- amorphous SiO2 surface at a coverage of 4.1 OH per nm², C atom (in C2H6Al; bonded to 3 H and Al; one of 2 alike) of reacted AlMe3 (split into C2H6Al (on O) and CH3 (on Si)), surface coverage 0.69 nm⁻²: HSE06 ΔSCF on r2SCAN+rVV10 geometries (remark: not checked against measurements; one small patch, and a learned potential made the glass; the surface is metastable, as it has a lower form; other products may be lower) shift in C 1s binding energy from that of C bonded to 3 H and Al in gaseous trimethylaluminum (TMA) -0.60 eV